AlB2-type WB2 in No. 191
functional: PET-OMat-S (machine-learned potential)
Voigt–Reuss–Hill shear modulus: 112.8 GPa
modulus of elasticity (Hill average): 296.5 GPa
C11: 519.9 GPa
C12: 130.4 GPa
C13: 227.5 GPa
C33: 267.0 GPa

AuPd12Ge3 in No. 123
functional: PET-OMat-S (machine-learned potential)
Voigt–Reuss–Hill shear modulus: 39.57 GPa
modulus of elasticity (Hill average): 109.3 GPa
C11: 181.9 GPa
C12: 140.9 GPa
C13: 136.7 GPa
C33: 184.9 GPa

LuScRh2Te2 in P-4m2
functional: PET-OMat-S (machine-learned potential)
Voigt–Reuss–Hill shear modulus: 54.69 GPa
modulus of elasticity (Hill average): 140.7 GPa
C11: 185.6 GPa
C12: 69.29 GPa
C13: 76.52 GPa
C33: 173.5 GPa

Pd4Pt3Fe8Mn in No. 99
functional: MACE-MPA-0 (machine-learned potential)
Voigt–Reuss–Hill shear modulus: 81.36 GPa
modulus of elasticity (Hill average): 211.5 GPa
C11: 316.0 GPa
C12: 72.59 GPa
C13: 141.9 GPa
C33: 237.7 GPa

CdBa2O3 in No. 139, on the lattice of Sr2CdO3
functional: PBEsol
Voigt–Reuss–Hill shear modulus: 26.68 GPa
modulus of elasticity (Hill average): 75.38 GPa
C11: 181.4 GPa
C12: 137.7 GPa
C13: 97.14 GPa

Pt2SrBaGe6 in No. 38
functional: PET-OMAD-S (machine-learned potential)
Voigt–Reuss–Hill shear modulus: 36.02 GPa
modulus of elasticity (Hill average): 94.07 GPa
ν (Hill average): 0.306
polycrystalline longitudinal sound velocity: 3.905 km s⁻¹
aggregate shear-wave velocity VS: 2.066 km s⁻¹
Debye temperature derived from elastic moduli: 250.5 K

TaLu2ScO7 in No. 63
functional: MACE-MPA-0 (machine-learned potential)
Voigt–Reuss–Hill shear modulus: 93.04 GPa
modulus of elasticity (Hill average): 237.3 GPa
ν (Hill average): 0.275
polycrystalline longitudinal sound velocity: 6.006 km s⁻¹
aggregate shear-wave velocity VS: 3.344 km s⁻¹
Debye temperature derived from elastic moduli: 478.0 K

Al7P5As2 in No. 119
functional: MACE-MPA-0+D3(BJ) (machine-learned potential)
Voigt–Reuss–Hill shear modulus: 41.56 GPa
modulus of elasticity (Hill average): 109.5 GPa
C11: 165.5 GPa
C12: 48.06 GPa
C13: 83.52 GPa
C33: 134.0 GPa

FePd4Mg5 in No. 123
functional: MACE-MPA-0 (machine-learned potential)
remark: doubtful: it relaxed to a cell whose proportions differ from the given one's by over 8%
Voigt–Reuss–Hill shear modulus: 30.33 GPa
modulus of elasticity (Hill average): 80.96 GPa
C11: 103.9 GPa
C12: 75.52 GPa
C13: 74.32 GPa
C33: 85.63 GPa

V4BaO9 in No. 59
functional: CHGNet 0.3.0 (machine-learned potential)
Voigt–Reuss–Hill shear modulus: 31.45 GPa
modulus of elasticity (Hill average): 83.89 GPa
ν (Hill average): 0.334
polycrystalline longitudinal sound velocity: 5.253 km s⁻¹
aggregate shear-wave velocity VS: 2.624 km s⁻¹
Debye temperature derived from elastic moduli: 376.7 K

CoMn3V2Si2 in No. 160
functional: r²SCAN
Voigt–Reuss–Hill shear modulus: 164.8 GPa
modulus of elasticity (Hill average): 411.1 GPa
C11: 490.9 GPa
C12: 162.9 GPa
C13: 160.0 GPa
C33: 492.5 GPa

WNb3Se6 in No. 146
functional: PET-OMAD-S (machine-learned potential)
remark: doubtful: it relaxed to a cell whose proportions differ from the given one's by over 8%
Voigt–Reuss–Hill shear modulus: 62.67 GPa
modulus of elasticity (Hill average): 159.0 GPa
C11: 154.3 GPa
C12: 68.80 GPa
C13: 97.40 GPa
C33: 230.2 GPa

AlCoNbLi in No. 216
functional: PET-OMat-S (machine-learned potential)
Voigt–Reuss–Hill shear modulus: 88.38 GPa
modulus of elasticity (Hill average): 219.1 GPa
C11: 242.6 GPa
C12: 89.14 GPa
C44: 97.11 GPa
ν (Hill average): 0.240

V6PdPt in Pm-3
functional: MACE-MPA-0 (machine-learned potential)
Voigt–Reuss–Hill shear modulus: 74.65 GPa
modulus of elasticity (Hill average): 196.5 GPa
C11: 289.9 GPa
C12: 122.3 GPa
C44: 69.09 GPa
ν (Hill average): 0.316

Mo4Bi3LuN12 in No. 5
functional: PET-OMAD-S (machine-learned potential)
Voigt–Reuss–Hill shear modulus: 43.59 GPa
modulus of elasticity (Hill average): 110.4 GPa
ν (Hill average): 0.266
polycrystalline longitudinal sound velocity: 4.280 km s⁻¹
aggregate shear-wave velocity VS: 2.416 km s⁻¹
Debye temperature derived from elastic moduli: 324.1 K

AuSr2P in No. 160, on the lattice of Ba2AuP
functional: N12
Voigt–Reuss–Hill shear modulus: 8.56 GPa
modulus of elasticity (Hill average): 21.54 GPa
C11: 40.17 GPa
C12: 9.96 GPa
C13: 2.47 GPa

Pd3Si4 in No. 166
functional: MACE-MPA-0 (machine-learned potential)
Voigt–Reuss–Hill shear modulus: 24.72 GPa
modulus of elasticity (Hill average): 69.98 GPa
ν (Hill average): 0.416
polycrystalline longitudinal sound velocity: 5.170 km s⁻¹
aggregate shear-wave velocity VS: 1.965 km s⁻¹
Debye temperature derived from elastic moduli: 263.4 K

MgRb2F2I2 in No. 139
functional: SevenNet-0 (machine-learned potential)
Voigt–Reuss–Hill shear modulus: 7.02 GPa
modulus of elasticity (Hill average): 17.89 GPa
C11: 31.07 GPa
C12: 25.47 GPa
C13: 5.50 GPa
C33: 11.38 GPa

FeNaRb2Br6 in No. 225, on the lattice of Cs2NaFeBr6
functional: PBEsol
Voigt–Reuss–Hill shear modulus: 7.44 GPa
modulus of elasticity (Hill average): 19.46 GPa
C11: 31.90 GPa
C12: 9.27 GPa
C44: 5.59 GPa
max. atomic spin moment ms: 3.774 μB

Y2NOCl in No. 156
functional: r²SCAN
Voigt–Reuss–Hill shear modulus: 38.71 GPa
modulus of elasticity (Hill average): 100.8 GPa
C11: 174.3 GPa
C12: 95.83 GPa
C13: 38.51 GPa

ZnNiRhTa in No. 119
functional: PET-OMat-S (machine-learned potential)
Voigt–Reuss–Hill shear modulus: 65.86 GPa
modulus of elasticity (Hill average): 177.9 GPa
C11: 233.9 GPa
C12: 192.4 GPa
C13: 159.5 GPa
C33: 300.2 GPa

BiSeBr in No. 186
functional: r2SCAN+D3(BJ)
Voigt–Reuss–Hill shear modulus: 12.37 GPa
modulus of elasticity (Hill average): 31.39 GPa
C11: 56.18 GPa
C12: 20.72 GPa
C13: 11.41 GPa

Nb3Co3GeSi2 in P-6
functional: PET-OMat-S (machine-learned potential)
Voigt–Reuss–Hill shear modulus: 90.81 GPa
modulus of elasticity (Hill average): 235.6 GPa
C11: 299.6 GPa
C12: 122.4 GPa
C13: 159.4 GPa
C33: 261.1 GPa

SbI3 in No. 12, on the lattice of RuI3
functional: rVV10
Voigt–Reuss–Hill shear modulus: 17.74 GPa
modulus of elasticity (Hill average): 48.11 GPa
ν (Hill average): 0.356

Al2YLaO6 in No. 123
functional: MACE-MPA-0 (machine-learned potential)
Voigt–Reuss–Hill shear modulus: 123.3 GPa
modulus of elasticity (Hill average): 305.3 GPa
C11: 333.6 GPa
C12: 126.9 GPa
C13: 122.1 GPa
C33: 338.5 GPa

Cs4KCuO2Te in P4/mmm, on the lattice of Cs4KCuO2Se
functional: SevenNet-l3i5 (machine-learned potential)
Voigt–Reuss–Hill shear modulus: 7.08 GPa
modulus of elasticity (Hill average): 18.99 GPa
C11: 34.59 GPa
C12: 9.26 GPa
C13: 12.15 GPa
C33: 44.68 GPa

Nb5Ta2 in No. 12
functional: SevenNet-0 (machine-learned potential)
Voigt–Reuss–Hill shear modulus: 8.22 GPa
modulus of elasticity (Hill average): 24.29 GPa
ν (Hill average): 0.477
polycrystalline longitudinal sound velocity: 4.215 km s⁻¹
aggregate shear-wave velocity VS: 0.876 km s⁻¹
Debye temperature derived from elastic moduli: 113.1 K

CrMgRbCl6 in No. 149
functional: PET-OMat-S (machine-learned potential)
Voigt–Reuss–Hill shear modulus: 8.67 GPa
modulus of elasticity (Hill average): 22.40 GPa
C11: 40.38 GPa
C12: 15.24 GPa
C13: 10.39 GPa
C33: 20.46 GPa

Bi2FeNaO6 in No. 146
functional: PET-OMat-S (machine-learned potential)
Voigt–Reuss–Hill shear modulus: 46.20 GPa
modulus of elasticity (Hill average): 119.8 GPa
C11: 181.1 GPa
C12: 87.68 GPa
C13: 61.50 GPa
C33: 123.3 GPa

SnTl2SeTe in No. 11
functional: PET-OMat-S (machine-learned potential)
Voigt–Reuss–Hill shear modulus: 5.99 GPa
modulus of elasticity (Hill average): 14.48 GPa
ν (Hill average): 0.209
polycrystalline longitudinal sound velocity: 1.558 km s⁻¹
aggregate shear-wave velocity VS: 0.945 km s⁻¹
Debye temperature derived from elastic moduli: 93.83 K

V5Se4 in No. 87
functional: CHGNet 0.3.0 (machine-learned potential)
Voigt–Reuss–Hill shear modulus: 20.50 GPa
modulus of elasticity (Hill average): 55.65 GPa
C11: 84.02 GPa
C12: 63.44 GPa
C13: 48.27 GPa
C33: 96.78 GPa

ZnCaSb2 in No. 139
functional: r²SCAN
Voigt–Reuss–Hill shear modulus: 24.60 GPa
modulus of elasticity (Hill average): 62.30 GPa
C11: 105.5 GPa
C12: 36.93 GPa
C13: 18.83 GPa
C33: 60.65 GPa